Calculated properties

According to r2SCAN, an O atom (bonded to 1 In, 1 Ga and 2 Zn; 3.54 Å from the defect) at interstitial H (charge -1; as a hydroxyl; nearest metals In at 2.7 Å, Zn at 2.7 Å, Zn at 2.7 Å, Ga at 2.9 Å and Zn at 3.0 Å) in amorphous phase of In-Ga-Zn-O with 2:1:2 cation stoichiometry (remark: such values missed their lab check; a learned potential made the glass; metals trap two of the electrons, and in HSE06 such forms are almost never as stable as charge +1; includes a lasting rearrangement of the glass) has a quadrupole coupling C_Q of ¹⁷O of -2.71 MHz and a field-gradient asymmetry η of 0.45.

According to HSE06, the complex formed by strontium replacing hafnium and strontium replacing hafnium in o-hafnium oxide in Pca21 (charge 0, spin 1, about C1 symmetry, nucleus: O with 2 Hf at 2.02 to 2.07 Å, 1 O at 2.23 Å and 1 Sr at 2.57 Å, 3.14 Å from the atom with the most spin) (remark: the electron may be partly the host's own) has a net p spin on the atom (in its PAW sphere) of 0.432 electrons.

At the r2SCAN on HSE06 geometries level, the complex formed by phosphorus replacing silicon and boron replacing silicon in disilicon dinitride oxide in Cmc21 (charge +1, spin 1/2, about C1 symmetry, nucleus: B with 1 O at 1.43 Å and 3 N at 1.54 to 1.66 Å, part of the defect, 1.66 Å from the atom with the most spin) (remark: not fully relaxed) shows a quadrupole coupling eQVzz/h of ¹¹B of -1.00 MHz and a net spin on the atom (in its Voronoi cell) of -0.014 electrons.

At the HSE06 level, the complex formed by a substitutional sulfur dopant and a substitutional bismuth dopant in diamond-cubic germanium (at the measured lattice, charge 0, spin 1/2, about Cs symmetry, nucleus: S with 3 Ge at 2.31 to 2.67 Å, part of the defect, 2.67 Å from the atom with the most spin) (remark: this charge is never the stable one; sensitive to the k-mesh; the isotropic part lacks core polarization) shows a principal ³³S hyperfine value (smallest in size) of 79.5 MHz, a principal ³³S hyperfine value (middle in size) of 80.7 MHz and a principal ³³S hyperfine value (largest in size) of 110 MHz.

At the RPBE level, a single F adatom on Ni(100) (remark: the same calculation in r2SCAN+rVV10 missed its lab check on barriers) shows a hopping diffusion barrier in the easiest direction of 0.150 eV.

At the rev-vdW-DF2//r2SCAN+rVV10 level, SiH2I2 adsorbed on hydroxylated β-Ga2O3(010) with 5.8 terminal OH and 5.8 bridging OH per nm² (coverage 0.73 per nm², reacted: split into SiH2I (on O) and I (on Ga), 1 I-Si bond opened) (remark: not checked against measurements; other products may be lower) shows a reactive adsorption energy from the gas (negative if exothermic) of -1.69 eV.

According to rev-vdW-DF2, the GaSe/Al2Se3 heterobilayer with polar α-In2Se3-type Al2Se3 (1×1 on 1×1 supercell, polar layer strained to match, on reversing its polarization from pointing away from GaSe to pointing toward it) (remark: not checked against measurements) has a change in the electrostatic potential step (vacuum above minus below) of 3.367 V, a change in the conduction band offset (GaSe's edge minus the polar layer's) of -1.680 eV and a change in the mean electrostatic potential at GaSe's atoms relative to the polar layer's of 1.648 V.

At the r2SCAN+rVV10 on rescaled rev-vdW-DF2 geometries level, an interstitial C atom beneath the θ-CuAl2(001) surface with Al termination (C: 1.4 at./nm², strongest-binding site 2.15–5 Å deep) (remark: the same calculation in rev-vdW-DF2 missed its lab check on pure metals) shows an absorption energy (C taken from gaseous CH4 minus 2 H2, negative if exothermic) of 2.69 eV and an energy relative to C on the surface of 0.50 eV.

At the RPBE//rev-vdW-DF2 level, the reaction Ti(N(CH3)2)3(Cp)* + H* → Ti(N(CH3)2)3* + CpH* on Si-terminated TiSi(210) (axes b < c < a) (remark: the path may rise further; a lower path, on which other bonds change too, may exist; an H atom lies under the surface at this top, so a lower path may exist; only an estimate, as no saddle converged) shows an activation barrier from the separately adsorbed reactants of 0.80 eV.

According to r2SCAN+rVV10, one Se atom on free-standing graphene bearing a 21.8° tilt boundary built from pentagons and heptagons (at its landing spot on the sheet) has a harmonic wavenumber of the guest with the sheet held still (highest mode) of 222 cm-1, a harmonic wavenumber of the guest with the sheet held still (2nd highest mode) of 111 cm-1 and a harmonic wavenumber of the guest with the sheet held still (3rd highest mode) of 108 cm-1.

At the LAK with a full core hole on r2SCAN geometries level, an O atom (neighbours Zn at 1.88 Å (which has 4 O), Zn at 1.91 Å (3 O), Zn at 1.93 Å (4 O)) in amorphous gallium-zinc oxide (1:2 Ga:Zn) (defect-free, melt-quenched sample 4, broadened by 1 eV, energy scale aligned to the experimental peak of ZnO) (remark: not checked against measurements; a learned potential made the glass) shows a peak cross-section of the O K-edge absorption (1st of 4 peaks) of 1.09 Mb, a peak cross-section of the O K-edge absorption (2nd of 4 peaks) of 0.42 Mb, a peak cross-section of the O K-edge absorption (3rd of 4 peaks) of 0.45 Mb and a peak cross-section of the O K-edge absorption (4th of 4 peaks) of 0.42 Mb.

According to LAK on r2SCAN+rVV10 geometries, 2H-stacked MoTe2 (P63/mmc) in which zirconium substitutes for 4.17% of the molybdenum atoms (impurity density 5.4×10²⁰ cm⁻³) (bulk, neutral dopants in a periodic supercell, pristine r2SCAN+rVV10 lattice constants, C2v site symmetry, SOC neglected) (remark: not checked against measurements; another form is close in energy, and other methods may prefer it; one dopant per cell can't show mixed charge states) has a number of free carriers per dopant in the host's bands of 0.00.

According to r2SCAN+rVV10, a C atom (bonded to 2 F and C, and to Al of the surface; one of 2 alike) of intact adsorbed hexafluorobutadiene on bare Al(111) (coverage 0.91 per nm²) (remark: at best metastable, as a reacted form is lower) has a shortest bond length C-F of 1.38 Å, a longest bond length C-F of 1.39 Å, a bond length C-C of 1.50 Å, a bond length C-Al (to the surface) of 2.10 Å and a height above the adsorbate-free surface's top heavy atom of 2.4 Å.

According to RPBE on r2SCAN geometries, the recoil ejection of SiCl from the surface of H-terminated Si0.5Ge0.5(100)-(2×1), one H per dimer atom, with Cl replacing H at 4.9 nm⁻² (T = 0 K, supercell area 1.22 nm², outward normal recoil of the whole SiCl species, with its Si atom 2.03 Å deeper than the topmost atom and 3 Si–Ge bonds to the surface) (remark: not checked against measurements) has a frozen-atom removal energy (to take neutral SiCl far away with every atom frozen) of 4.83 eV.

At the HSE06 on r2SCAN geometries level, cadmium-doped InAlP2 (P-4m2) containing 6.8×10²⁰ cm⁻³ of substitutional Cd_Al (6.25% of that sublattice) (periodically doped ordered alloy, neutral impurities, r2SCAN cell parameters from before doping, excluding SOC) (remark: not checked against measurements) shows a Fermi level below the valence band edge (undoped host with as many holes in jellium) of 0.233 eV.

According to r2SCAN, an O atom (bonded to 2 In and 1 Ga; 3.79 Å from the defect) at interstitial H (charge -1; as H on metal; nearest metals Zn at 1.8 Å, In at 1.8 Å, Zn at 3.2 Å, Ga at 3.4 Å and Ga at 3.7 Å) in amorphous phase of In-Ga-Zn-O with 4:1:1 cation stoichiometry (remark: such values missed their lab check; a learned potential made the glass; usually not the lowest form at this charge; includes a lasting rearrangement of the glass) has a quadrupole coupling C_Q of ¹⁷O of 4.23 MHz and a field-gradient asymmetry η of 0.23.